DFT results

With PET-MAD, by classical dynamics at 300 K, we obtain for Ga2OSc4 (I4/mmm, no. 139) (temperature: 1200) a coefficient of linear thermal expansion (CLTE) at 300 K from MD simulations using a universal machine-learning potential of 8.3 ppm/K. Calculations on In2KSb2 (C2/m, no. 12) with r²SCAN+rVV10 yield a bulk modulus of 26 GPa. Calculations on Hg on the Si site (Hg(Si)) in 24R-CSi (R3m, no. 160) with r²SCAN, against HSE06's band edges yield a donor energy level below the bottom of the conduction band of 1.94 eV, an acceptor transition level relative to the valence band maximum of 1.24 eV, a depth of the defect's deepest level from the nearer band edge of 1.24 eV, a defect-related photoluminescence (PL) peak energy of 1.15 eV and a classical capture barrier of 1.55 eV. Calculations on Ag3Sn2Te4 (C2/c, no. 15) with r²SCAN+rVV10 yield a bulk modulus of 48 GPa. With HSE, we obtain for BaN2V (Cmce, no. 64) a calculated bandgap of 1.2 eV. With r²SCAN, we obtain for a (0001) slab of AlB2-type BaGa2 (P6/mmm, no. 191) a work function of 1.4 eV. Calculations on Hf6NO (R-3, no. 148) with r²SCAN+rVV10 (remark: 56% if the elements aren't told apart) yield an area fraction of the dominant facet family in the Wulff shape of 30 %. Calculations on GaGeMn (Immm, no. 71) with r²SCAN yield a largest site-resolved magnetic moment of 3.30 μB, a volume magnetization μ_0M of 0.00 T, an absolute value of the spin polarization at E_F of 0.00 % and a ferromagnetic stabilization energy relative to the lowest competing magnetic order of -106 meV per magnetic atom. Measurements on GaGeMn (Cu2Sb type, P4/nmm) find an ordered moment of 1.66 μB (for Mn, M(I) site). Measurements on GaGeMn (P4/nmm) find a saturation magnetisation of 0.417 T (293 K). With HSE, we obtain for Ge4Te3Se (R3m) a calculated smallest direct gap of 0.48 eV. Calculations on Mg4O5V (I4/m, no. 87) with r²SCANh yield a largest site-resolved magnetic moment of 2.20 μB, a volume magnetization μ_0M of 0.00 T and a ferromagnetic stabilization energy relative to the lowest competing magnetic order of -43 meV per magnetic atom. With r²SCAN+rVV10, we obtain for a neutral Ag-site vacancy (V(Ag)) in Ag2HgS3SiTe (Cm, no. 8) a vacancy-induced change in total magnetic moment of 0.00 μB. Calculations on the (4-3-11) surface of Lu3Pd4 (R-3) with r²SCAN+rVV10 yield a work function of 3.7 eV. Calculations on ordered ZnSe0.75S0.25 (P-43m, no. 215) with r²SCAN+rVV10 yield a heat of formation of -0.9 eV atom⁻¹. With r²SCAN+rVV10, we obtain for Ca3Cl10Cs4 (I4/mmm, no. 139) a magnetic moment of 0.0 Bohr magnetons per atom. Calculations on CsGaP (C2/m, no. 12) with r²SCAN yield a bulk modulus of 24 GPa. With r²SCAN+rVV10, we obtain for Ba2O6TeZn (C2/m, no. 12) an atomic volume of 14 Å^3/atom. With r²SCAN, we obtain for LaCoIn4 (Cmcm) a bulk modulus of 62 GPa. Calculations on Zr2S3 (C2/m) with r²SCAN+rVV10 yield a magnetic moment of 0.0 Bohr magnetons per atom. With r²SCAN+rVV10, we obtain for Cd3STe2 (P3m1, no. 156) a heat of formation of -0.6 eV atom⁻¹. Calculations on Rb2GeTeO6 (R3) with DD-r²SCANH with spin-orbit coupling yield a DD-r²SCANH E_g(min. direct) − E_g(fundamental) of 0.18 eV. With r²SCAN+rVV10, without spin-orbit coupling, averaged at 300 K, over all directions, we obtain for CaCdSe2 (P-4m2, no. 115) an average effective mass of holes of 3.09 m0. Calculations on the (100) surface of olivine-type Cd2GeO4 (Pnma) with r²SCAN yield a cation-site H2O adsorption energy of -1.00 eV, a cation-site NH3 adsorption energy of -1.20 eV and an adsorption energy difference (H2O minus NH3) at a metal or metalloid cation site of 0.19 eV. With r²SCAN+rVV10, quasi-harmonic to first order, we obtain for SbSeY2 (Pmmn, no. 59) a mean linear thermal expansion coefficient at 300 K from r2SCAN of 11.5 ppm/K, a r2SCAN average linear TEC in the range 300–1000 K of 11.9 ppm/K, an average Grüneisen parameter at 300 K (r2SCAN) of 1.66 and a r2SCAN thermal pressure coefficient at 300 K of 2.50 MPa/K. With r²SCAN+rVV10, we obtain for Cd2Mg6O (Fm-3m, no. 225) an elongation of the Wulff shape of 1, an ECS flatness of 1, a Wulff-averaged surface energy of 0.827 J/m², a nanoparticle formation energy (size 5 nm) of -0.463 eV atom⁻¹ and a sphericity of the Wulff shape of 0.96.